{"formula": "Zn3BeSe4", "sg": "P-43m", "case": "-3% [001] uniaxial strain", "xc": "DFT (LDA)", "electron band mass [m_e]": 0.12}
{"formula": "Al5C3N", "sg": "P63mc", "xc": "BEEF-vdW", "formation enthalpy [eV atom⁻¹]": -0.40}